Calculated properties

| compound | symmetry | case | functional | remark | result | experiment |
|---|---|---|---|---|---|---|
| SnO | Pmn21 | +1.2% (010) biaxial strain | rVV10 | - | energy difference ΔE with respect to the unstrained lattice 1.173 meV/atom; mean in-plane normal stress in the tension-positive convention 0.771 GPa | - |
| Pt2Si3 | P63/mmc | +2.4% (0001) biaxial strain | PBE | - | DOS near EF (about ±0.2 eV) 0.323 states/eV per atom; energy difference ΔE with respect to the unstrained lattice 17.57 meV/atom; mean in-plane normal stress in the tension-positive convention 6.926 GPa | - |
| Ba2SrPbO | P4/mmm | +2.4% (001) biaxial strain | PBEsol | doubtful | energy difference ΔE with respect to the unstrained lattice 7.152 meV/atom | - |
| anatase HfO2 | - | - | PBEsol | - | lowest zone-center optical phonon frequency (negative if imaginary) 115.5 cm-1; average high-frequency dielectric constant 4.140 | HfO2 (phase not stated): electronic permittivity 4 (from refractive index squared) |